Calculated properties

trigonal Ag1 F6 Y1 Zn1 (space group P-31c); r2SCAN; V/N: 15.0 Å³ per atom
cubic Mn4 Mo1 Sc1 (space group F-43m); r2SCAN; V/N: 15.1 Å³ per atom